With DFT (r2SCAN), we obtain for a Ti(Nb) center (site 2 of 4) in VNb4O12 [P1] (1 of 8 replaced) a net spin magnetization integrated over the cell of 1 μ_B and a maximum local spin moment of 0.786 μ_B.
Calculations on In2Ga2BAs5 [R3m] with PET-MAD-S 1.6 (machine-learned potential) yield a Hill shear modulus of 34.34 GPa, a VRH-averaged elastic modulus E of 87.54 GPa, an elastic modulus C11 of 104.8 GPa, an elastic modulus C12 of 42.12 GPa, an elastic modulus C13 of 36.02 GPa and an elastic modulus C33 of 148.9 GPa.
Calculations on Ba2O [P4/nmm] with AM05 yield a density of electronic states g(E) within roughly 0.2 eV on either side of the Fermi level of 0.690 states/eV per atom.
Calculations on ordered Sn0.5Ge0.5Se [P2_1/c] with DFT (LDA) yield an average electron effective mass of 0.27 mₑ.
With DFT (r2SCAN), we obtain for a neutral V(Ga) center (next to 3 P and 1 Sb) in In2Ga3PSb4 [Cm] (simulation box of 30 atoms) a mean radial displacement of the defect's first coordination shell (positive outward) of 0.099 Å and a maximum host-atom displacement Δr_max of 0.420 Å.
Calculations on ordered Mg0.5Hg0.5S [Cm] with DFT (LDA) yield a mean atomic volume of 23.4 A^3/atom.
With DFT (LDA), we obtain for the (10-11) surface of Co [P6/mmm] (9.8 Å thick layer) (remark: doubtful: it includes the strain energy of another functional's geometry) a surface energy of 2.94 J/m^2. Experiment gives Co (Fm-3m) a mean surface energy of 2.282 J/m² (high temperature, near melting point).
Calculations on the (1 0 1) surface of CeNiSb2 [P4/nmm] (11.8 Å thick layer) with hybrid DFT (HSE06) yield a theoretical Eg of 0.00 eV.